cubic Ba2BiTaO6 in Fm-3m, at 10 GPa by r2SCAN meta-GGA → electron effective mass m* 0.91 m_0
Rb3NbO4 in I-42m, +4.5% biaxial strain in the (100) plane, other dimensions held by SCAN → electron effective mass m* 0.61 m_0